an antiparallel bilayer of PtS2 sliding from AbC AcB to AbC BaC stacking, under a vertical pressure of 4 GPa, sites lettered from the bottom, anions in capitals by rev-vdW-DF2 (remark: not checked against measurements; this method probably binds layers somewhat too strongly) => interlayer slip barrier 57.53 meV per unit cell, area-normalized sliding barrier 5.282 meV/Å²
a parallel bilayer of BN sliding from Ab Bc to Ab Ca stacking, under a vertical pressure of 8 GPa, sites lettered from the bottom, anions in capitals by optB86b-vdW (remark: not checked against measurements; this method probably binds layers somewhat too strongly) => interlayer slip barrier 13.64 meV per unit cell, area-normalized sliding barrier 2.500 meV/Å²